Simulation summary

With transition-state theory on r2SCAN+rVV10, we obtain for the reaction O-[C3H9Si]* + AlMe3 → O-AlMe2* + [C3H9Si]Me (AlMe3 = trimethylaluminium) at a full inhibitor layer of (dimethylamino)trimethylsilane (bound by SiMe3(NMe2) + H* → SiC3H9* + C2H7N; 2.8 per nm²), less one molecule per cell, on amorphous SiO2 surface bearing 4.1 OH groups per nm² (1.45 nm² surface unit cell, gas-phase pressure of 10 Pa) (remark: not checked against measurements; one patch of a glass that a learned potential made; the slab has a lower form; with estimated vibrations) a log10 of the first-order pre-exponential factor for reaction of the adsorbed species in s⁻¹ at 250 °C of 13.1 and a log10 of the forward rate constant from the adsorbed state (s⁻¹) at 250 °C of -7.3. With transition-state theory on r2SCAN+rVV10, we obtain for the reaction [C8H10N]* + Ru(EtCp)2 → EtCp* + [C8H10N]Ru(EtCp)* (Ru(EtCp)2 = bis(ethylcyclopentadienyl)ruthenium) at a full inhibitor layer of N,N-dimethylaniline (bound by PhNMe2 → C8H10N* + ½ H2; 1.9 per nm²) on bare ruthenium(0001) (1.57 nm² surface unit cell, gas-phase pressure of 10 Pa) (remark: not checked against measurements; a structure isn't fully relaxed; from a constrained structure, not a true saddle; with estimated vibrations) a log10 of the first-order pre-exponential factor for reaction of the adsorbed species in s⁻¹ at 250 °C of 12.8 and a log10 of the forward rate constant from the adsorbed state (s⁻¹) at 250 °C of -49.5. With transition-state theory on r2SCAN+rVV10, we obtain for the reaction [C2H3O2]* + Hf(NMe2)4 → NMe2* + [C2H3O2]Hf(NMe2)3* (Hf(NMe2)4 = tetrakis(dimethylamido)hafnium) at a full inhibitor layer of acetic acid (bound by AcOH → C2H3O2* + ½ H2; 7.4 per nm²), less one molecule per cell, on bare tungsten(110) (1.48 nm² surface unit cell, gas-phase pressure of 10 Pa) (remark: not checked against measurements; from a constrained structure, not a true saddle; with estimated vibrations) a log10 of the first-order pre-exponential factor for reaction of the adsorbed species in s⁻¹ at 250 °C of 8.5 and a log10 of the forward rate constant from the adsorbed state (s⁻¹) at 250 °C of -38.2.